First-principles data

Li₂CdGe (Pmmn) by r2SCAN => density 4.94 g/cm^3, formation energy with respect to competing phases 46 meV per atom, crystal binding energy relative to isolated atoms 2.31 eV atom⁻¹, DOS at E_F 0.22 per eV per atom
La₅SbSe₄ (I4/mmm), element: F by r²SCAN+rVV10 => abs(ΔV)/number of F atoms inserted 5.4 Å^3